{"compound": "monoclinic As2Se3", "space_group": "P21/c, monoclinic", "system": "substitutional antimony impurity at the selenium site, occupying 4e with 2 As neighbours at an average 2.45 Å", "method": "r2SCAN+rVV10", "distance from the Sb atom to its nearest neighbour, As (charge -1) [Å]": 2.67, "displacement of the Sb atom from the lattice site (charge -1) [Å]": 0.37}
{"compound": "CuAu-I GaAlAs2", "system": "substitutional antimony impurity at the gallium site, ordered phase of the alloy", "method": "DD-RSH-CAM", "distance from the Sb atom to its nearest neighbour, As (charge +2) [Å]": 2.58, "displacement of the Sb atom from the lattice site (charge +2) [Å]": 0.01, "distance from the Sb atom to its nearest neighbour, As (charge +1) [Å]": 2.65, "displacement of the Sb atom from the lattice site (charge +1) [Å]": 0.06, "distance from the Sb atom to its nearest neighbour, As (charge 0) [Å]": 2.68, "displacement of the Sb atom from the lattice site (charge 0) [Å]": 0.27}
{"compound": "zinc-blende AlAs", "space_group": "F-43m", "system": "Sb on Al's site", "method": "HSE06", "distance from the Sb atom to its nearest neighbour, As (charge +2) [Å]": 2.59, "displacement of the Sb atom from the lattice site (charge +2) [Å]": 0.05, "distance from the Sb atom to its nearest neighbour, As (charge +1) [Å]": 2.64, "displacement of the Sb atom from the lattice site (charge +1) [Å]": 0.06, "distance from the Sb atom to its nearest neighbour, As (charge 0) [Å]": 2.66, "displacement of the Sb atom from the lattice site (charge 0) [Å]": 0.49}